PET-OMAD-S (machine-learned potential) run on ZnGeN2 [R3m], +1.6% biaxial strain in the (0001) plane finished: strain energy = 6.159 meV atom⁻¹, average of the two in-plane principal stresses (tension taken as positive) = 5.265 GPa
PBEsol run on BST50 [P4mm, #99], -1% (110) biaxial strain finished: strain energy = 2.488 meV atom⁻¹, average of the two in-plane principal stresses (tension taken as positive) = -3.150 GPa
PBE+D3(BJ) run on Mo₂Se₈TaW [Pmm2, #25], +2.25% shear deformation between [100] and [001] finished: strain energy = 2.238 meV atom⁻¹, shear stress = 1.567 GPa
PET-MAD-S 1.6 (machine-learned potential) run on strontium digallide [P6/mmm, #191], under uniaxial strain of -4.5% in the [1-100] direction, other dimensions fixed finished: strain energy = 19.38 meV atom⁻¹, uniaxial normal stress (compression negative) = -5.691 GPa
MACE-MPA-0 (machine-learned potential) run on niobium phosphide [I4₁md, #109], +1% biaxial strain parallel to (001), zero out-of-plane strain finished: strain energy = 4.677 meV atom⁻¹, average of the two in-plane principal stresses (tension taken as positive) = 4.644 GPa
PET-OMat-S (machine-learned potential) run on Mg₅O₆Zn [Cmmm, #65], +0.5% (001) biaxial strain finished: strain energy = 0.416 meV atom⁻¹, average of the two in-plane principal stresses (tension taken as positive) = 1.361 GPa
PBEsol run on sphalerite-type cadmium telluride, +4.5% shear deformation between [110] and [001] finished: strain energy = 4.263 meV atom⁻¹, shear stress = 0.891 GPa
PET-MAD-S 1.6 (machine-learned potential) run on HfO₈TiZr₂ [Pm, #6], -1.2% (001) biaxial strain finished: strain energy = 2.594 meV atom⁻¹, average of the two in-plane principal stresses (tension taken as positive) = -3.070 GPa
PET-OMat-S (machine-learned potential) run on C₇Si₆Sn [R3m, #160], +2% (0001) biaxial strain finished: strain energy = 12.89 meV atom⁻¹, average of the two in-plane principal stresses (tension taken as positive) = 8.790 GPa
PET-MAD-S 1.6 (machine-learned potential) run on ordered Hf₀.₂₅Ti₀.₇₅Si [Pm, #6], -4.5% biaxial strain parallel to (001), zero out-of-plane strain finished: strain energy = 75.34 meV atom⁻¹, average of the two in-plane principal stresses (tension taken as positive) = -19.42 GPa
PET-MAD-S 1.6 (machine-learned potential) run on CdPb₅Te₆ [C2/m, #12], -1% strain applied along the [100] axis finished: strain energy = 0.394 meV atom⁻¹, uniaxial normal stress (compression negative) = -0.372 GPa
PET-OMat-S+D3(BJ) (machine-learned potential) run on BeGa₂O₄ [P2₁/m, #11], +3.6% (001) biaxial strain finished: strain energy = 18.00 meV atom⁻¹, average of the two in-plane principal stresses (tension taken as positive) = 6.830 GPa
PET-MAD-S 1.6 (machine-learned potential) run on Ga₂InP₃ [Imm2, #44], -2% (001) biaxial strain finished: strain energy = 6.332 meV atom⁻¹, average of the two in-plane principal stresses (tension taken as positive) = -2.379 GPa
MACE-MPA-0 (machine-learned potential) run on antiperovskite Fe₃NRh, +1% (001) biaxial strain finished: strain energy = 1.727 meV atom⁻¹, average of the two in-plane principal stresses (tension taken as positive) = 2.379 GPa
PET-MAD-S 1.6 (machine-learned potential) run on HfO₈Ti₂W [Pmm2, #25], -1.5% (001) biaxial strain finished: strain energy = 2.027 meV atom⁻¹, average of the two in-plane principal stresses (tension taken as positive) = -1.445 GPa
PBE run on N₃NbTaV [P3m1, #156], +2.4% (0001) biaxial strain finished: strain energy = 25.38 meV atom⁻¹, average of the two in-plane principal stresses (tension taken as positive) = 15.94 GPa
MACE-MPA-0 (machine-learned potential) run on CGe₂OS [Cc, #9], +1.5% (001) biaxial strain finished: strain energy = 2.190 meV atom⁻¹, average of the two in-plane principal stresses (tension taken as positive) = 1.246 GPa
LDA run on Ba₂F₂GaO₄Sc [I4/mmm, #139], +1% biaxial strain parallel to (110), zero out-of-plane strain finished: strain energy = 2.182 meV atom⁻¹, average of the two in-plane principal stresses (tension taken as positive) = 3.006 GPa
PET-OMat-S (machine-learned potential) run on BWO [Cmce, #64], under uniaxial strain of +2% in the [001] direction, other dimensions fixed finished: strain energy = 4.325 meV atom⁻¹, uniaxial normal stress (compression negative) = 4.881 GPa
PET-MAD-S 1.6 (machine-learned potential) run on Co₆Nb₇ μ phase, -1% (0001) biaxial strain finished: strain energy = 2.995 meV atom⁻¹, average of the two in-plane principal stresses (tension taken as positive) = -3.418 GPa
PET-OMAD-S (machine-learned potential) run on platinum diselenide, ultrathin sheet, in-plane uniaxial ε = +0.5%, ⊥ shortest lattice translation finished: strain energy = 0.155 meV atom⁻¹, uniaxial stress (tension positive) = 0.247 N/m
PBE+D2 run on ordered Sc₀.₅Al₀.₅N [P4/mmm, #123], +1.6% (100) biaxial strain finished: strain energy = 7.768 meV atom⁻¹, average of the two in-plane principal stresses (tension taken as positive) = 7.752 GPa
PET-OMat-S (machine-learned potential) run on InN₃ScY [P3m1, #156], +1.6% (10-10) biaxial strain finished: strain energy = 6.483 meV atom⁻¹, average of the two in-plane principal stresses (tension taken as positive) = 4.839 GPa
PW91 run on ordered Hf₀.₅Zr₀.₅O₂ [P-4m2, #115], -1% strain applied along the [001] axis finished: strain energy = 1.027 meV atom⁻¹, uniaxial normal stress (compression negative) = -2.695 GPa